Computed values

Calculations on a cobalt dopant on an aluminum site (Co_Al) in wurtzite aluminium nitride (neutral, 4 unpaired electrons, 1e20 defects/cm³, averaged over directions) with HSE06 (partly with r2SCAN force constants) + T-matrix and Boltzmann transport (remark: the same calculation in r2SCAN missed its lab check; leaves out scattering by the defect's spin or reorientation) yield a phonon heat conductivity at a temperature of 200 K of 271 W/mK, a phonon heat conductivity at a temperature of 400 K of 132 W/mK and a phonon heat conductivity at a temperature of 600 K of 90.1 W/mK. With HSE06 (partly with r2SCAN force constants) + T-matrix and Boltzmann transport, we obtain for a tantalum dopant on a zinc site (Ta_Zn) in rhombohedral IGZO (ZnInGaO4) (R3m, no. 160) (ordered model, charge +3, no free-carrier scattering, 1e20 defects/cm³, averaged over directions) (remark: the same calculation in r2SCAN missed its lab check on dopants that give free carriers; the defect's scattering is probably a little low; the real, disordered material conducts heat much less well) a phonon heat conductivity at a temperature of 200 K of 25.1 W/mK, a phonon heat conductivity at a temperature of 400 K of 12.7 W/mK and a phonon heat conductivity at a temperature of 600 K of 8.71 W/mK.